Calculated properties

monoclinic MgCd2Co3O6 (space group Cm, monoclinic) by DFT (PBE) => net magnetization 0.8 μB/atom
NiAs-type chromium monotelluride (11-20) surface, 6.0 Å film by DFT (PBEsol) => net magnetization 1.9 μB/atom
monoclinic MgCd4HgSe3S3 (space group Cm, monoclinic) by DFT (PBEsol) => hole effective mass m_h* harmonically averaged over directions 0.245 mₑ, ΔH_mix relative to MgCd4HgSe6 (Cm) and MgCd4HgS6 (Cm) 8.621 meV/atom
tetragonal In2PSb (space group P-4m2, tetragonal), neutral P vacancy, 32-atom cell, from the pure elements by PBE+D3(BJ) (remark: doubtful: it includes the strain energy of another functional's geometry) => formation enthalpy 1.8 eV